First-principles data

Au on Si's site near the interface of pseudomorphic Si0.75Ge0.25 on Si(001), 2.0 Å into the Si from interface 1, at a site bonded to 4 Si; TASK (remark: one site in one model); thermodynamic charge-state transition energy (0/-1) from the valence band top of Si0.75Ge0.25: 0.23 eV
interstitial H near the interface of SiO2 on relaxed Si0.75Ge0.25(001), 5.8 Å deep in the amorphous SiO2 measured from interface #2, number of bonds: 1 to O for charge +1 e, 1 to Si for charge -1 e; r2SCAN meta-GGA (remark: one site in one model; its depth differs with its charge; the same calculation in HSE06 missed its lab check); thermodynamic charge-state transition energy (+1/-1) from the valence band top of Si0.75Ge0.25: 0.19 eV